Simulation summary

Task: estimate the PW91 result for SnIn7Au4 (P-43m, no. 215).
Answer: E_form -0.24 eV per atom